Simulation summary

| Compound | Case | Method | Remark | Electric quadrupole coupling constant C_Q of the O-17 nucleus [MHz] |
|---|---|---|---|---|
| InGaZnO4 with an amorphous structure | O atom (bonded to 1 In, 1 Ga and 1 Zn at 1.85 to 2.11 Å), melt-quench model no. 7, without defects | r2SCAN with semicore states | such values missed their lab check; a learned potential made the glass | 5.85 |